Simulation summary

Calculations on Al3Ga4As7 in No. 160 (R3m site ordering, fraction of unlike pairs = 43%) with GFN1-xTB (tight binding) yield a total energy with respect to the R3m configuration with 14% unlike-atom pairs of -14.29 meV/atom.